{"formula": "AuCu₄", "sg": "I4/mmm", "xc": "HSE06", "heat of formation [eV per atom]": -0.01}
{"formula": "RbBrF₂", "sg": "P6₃/mmc", "xc": "SevenNet-0 (machine-learned potential)", "heat of formation [eV per atom]": -1.78}
{"formula": "Ru₂Si", "sg": "Fm3̄m", "xc": "PBEsol", "heat of formation [eV per atom]": -0.10}
{"formula": "ZrGe2S2Se4", "sg": "C2", "xc": "HSE06", "remark": "doubtful: it includes the strain energy of another functional's geometry", "heat of formation [eV per atom]": -0.51}
{"formula": "Hf₃TiZr₄N₂", "sg": "Fmmm", "xc": "r2SCAN", "heat of formation [eV per atom]": -0.77}
{"formula": "In₂Al₂As₃Sb", "sg": "R3m", "xc": "HSE06", "heat of formation [eV per atom]": -0.38}
{"formula": "LuScSe2", "sg": "R3m", "xc": "PET-MAD-S 1.6 (machine-learned potential)", "heat of formation [eV per atom]": -1.81}
{"formula": "CsNa₂Sb", "sg": "R3m", "xc": "PBEsol", "heat of formation [eV per atom]": -0.39}
{"formula": "CdZnIn₄O₈", "sg": "R3m", "xc": "LDA", "remark": "doubtful: it includes the strain energy of another functional's geometry", "heat of formation [eV per atom]": -1.75}
{"formula": "PbGe₄SSe₄", "sg": "R3m", "xc": "PBEsol", "heat of formation [eV per atom]": -0.30}
{"formula": "AgIrS₂", "sg": "R3m", "xc": "PBEsol", "heat of formation [eV per atom]": -0.17}
{"formula": "Sc₆Bi₄SeS", "sg": "C2/m", "xc": "SevenNet-l3i5 (machine-learned potential)", "heat of formation [eV per atom]": -1.01}
{"formula": "HfTi₂GeO₈", "sg": "Cmmm", "xc": "r²SCAN+rVV10", "heat of formation [eV per atom]": -3.07}
{"formula": "Mg₃GaN₃", "sg": "P4/mmm", "xc": "PBEsol", "heat of formation [eV per atom]": -0.51}
{"formula": "LiCuGa₂Se₃S", "sg": "Cm", "xc": "PBEsol", "heat of formation [eV per atom]": -0.69}
{"formula": "Mg₃Se₂Te", "sg": "Imm2", "xc": "MS2", "remark": "doubtful: it includes the strain energy of another functional's geometry", "heat of formation [eV per atom]": -1.21}
{"formula": "ZnNi2Ga", "sg": "P4/mmm", "xc": "LDA", "remark": "doubtful: it includes the strain energy of another functional's geometry", "heat of formation [eV per atom]": -0.38}
{"formula": "ScHfTi₂O₄", "sg": "P2/m", "xc": "PBEsol", "heat of formation [eV per atom]": -2.51}
{"formula": "FrPtF₆", "sg": "R3̄m", "xc": "PET-MAD-S 1.6 (machine-learned potential)", "remark": "doubtful: it relaxed to a cell whose proportions differ from the given one's by over 8%", "heat of formation [eV per atom]": -1.99}
{"formula": "HfZrPt2Ga4", "sg": "Amm2", "xc": "rev-vdW-DF2", "remark": "doubtful: it includes the strain energy of another functional's geometry", "heat of formation [eV per atom]": -0.76}
{"formula": "ScAl3B8", "sg": "P6/mmm", "xc": "r2SCAN", "heat of formation [eV per atom]": -0.25}
{"formula": "ScNaTe₂", "sg": "R3m", "xc": "revTPSS", "remark": "doubtful: it includes the strain energy of another functional's geometry", "heat of formation [eV per atom]": -1.19}
{"formula": "CaPdTe", "sg": "F4̄3m", "xc": "RPA@r²SCAN", "heat of formation [eV per atom]": -1.16}
{"formula": "Nb2WB6", "sg": "R-3m", "xc": "OFR2", "heat of formation [eV per atom]": -0.50}